HSE06-D3(BJ)//r2SCAN+rVV10 predicts that the etch reaction SnF4(s) + 3 CH3COOH(g) → SnF(CH3COO)3(g) + 3 HF(g) of bulk SnF$_{4}$ crystal (space group I4/mmm) (remark: only r2SCAN+rVV10 has a lab check's verdict) has a total reaction energy per atom removed of 1.12 eV.

DD-r2SCAN gives Na on In's site in bixbyite In2O3 (space group Ia-3) (on the In site with 6 O neighbours at a mean 2.19 Å, net spin 1 μB at charge +1 and 0 μB at charge 0) (remark: the same atoms are lower as another defect; such values missed their lab check) a structural relaxation energy of the q = +1 state from the atomic positions of the q = 0 state of 0.73 eV, a HR factor, q = +1, starting at the q = 0 geometry of 22, an effective harmonic phonon energy of the q = +1 potential energy curve in the +1/0 configuration coordinate diagram of 26 meV, a structural relaxation energy of the q = 0 state from the atomic positions of the q = +1 state of 1.28 eV, a HR factor, q = 0, starting at the q = +1 geometry of 34 and an effective harmonic phonon energy of the q = 0 potential energy curve in the +1/0 configuration coordinate diagram of 34 meV.

DD-r2SCAN predicts that the complex formed by Si incorporated on the Al sublattice and an interstitial H atom (Si$_\text{Al}$–H$_\text{i}$) in α-Al$_{2}$O$_{3}$ (space group R-3c) (net spin moment: 0 μB for charge +2, 1 μB for charge +1) (remark: it has rearranged away from the named sites; one charge is never the lowest (negative U); the pair isn't bound at some charges; one vibration describes it poorly; such values missed their lab check) has a HR factor, q = +2, starting at the q = +1 geometry of 28, an effective harmonic phonon energy of the q = +2 potential energy curve in the +2/+1 configuration coordinate diagram of 180 meV and an effective harmonic phonon energy of the q = +1 potential energy curve in the +2/+1 configuration coordinate diagram of 75 meV.

r²SCAN gives an O atom (bonded to 3 In and 1 Zn; 2.92 Å from the defect) at an O vacancy holding one H (charge +1; as H on metal; the missing O was bonded to 2 In and 2 Zn; nearest metals Zn at 1.9 Å, In at 2.1 Å, Zn at 2.6 Å, In at 3.0 Å and In at 3.6 Å) in a-InZnO (In:Zn = 1:1) (remark: not checked against measurements; a learned potential made the glass; without the cell's charged background, about 0.2 eV higher per unit of positive charge; with the core hole its sign may differ) a ΔE$_{B}$(O 1s, initial state) with respect to the pristine-film O average of 0.23 eV and an initial-state O 1s core-level binding energy shift relative to the same atom in the defect-free structure of -0.01 eV.

RPBE//rev-vdW-DF2 gives the reaction Rh(C2H4)2(acac)* → Rh(C2H4)2* + acac* on Rh(111) precovered with 6.4 CH3 per nm² (1.57 nm² cell, acac: acetylacetonate) (remark: the barrier may be too high, as the path starts above the reactants' lowest state; the saddle is mainly another motion than the bond's breaking) an E$_{TS}$ relative to the gas-phase reactant of 4.29 eV.

r2SCAN+rVV10 predicts that the reaction Si-C + H2S → Si-SH + H-C of one molecule with one Si-C bond in amorphous Si$_{42}$C$_{10}$O$_{64}$ cell representing H-free SiOC with 9 at.% C (at one 1.89 Å bond picked as typical, with the attacked Si bonded to 2 O and 2 C, and the leaving C to 4 Si at angles of 82°, 112° and 120° to the bond, at the transition state) (remark: the glass is a bond-switching model) has a magnitude of the imaginary frequency with all other glass atoms fixed of 1252 cm^-1, a Si(attacked)–C(leaving) distance of 2.37 Å, a Si(attacked)–S(molecule) distance of 2.37 Å, a S–H distance (S from the molecule, H the transferred atom) of 1.67 Å and an internuclear distance r from the migrating H to the leaving-group C of 1.54 Å.

B3LYP-D4/C-PCM predicts that the second transition state in the aqueous cleavage of the Si-Si bond of SiH2-Si on an edge of a ten-atom cage cut from silicon and capped with H, as on a (100) face (a cluster model of silicon) by F⁻ with NH4⁺ (3 further explicit waters, etchant at 1 mol/L, its parts already together, associative path; at this point: Si-Si breaks) has a d(Si–Si) for the bond to the leaving group of 4.473 Å and a modulus of the imaginary frequency ω$_{i}$ of 70 cm^-1.

r²SCAN predicts that an O atom (bonded to 2 In and 2 Zn; 3.37 Å from the defect) at an O vacancy holding two H (charge +2; as one H on metal and a hydroxyl; the missing O was bonded to 4 Zn; nearest metals Zn at 1.9 Å, Zn at 2.0 Å, Zn at 2.2 Å, Zn at 2.4 Å and Zn at 2.7 Å) in amorphous In-Zn oxide (In:Zn = 1:5) (remark: such values missed their lab check; a learned potential made the glass) has a ¹⁷O quadrupole coupling C_Q (eQV_zz/h) of -2.39 MHz and a η (EFG) of 0.46.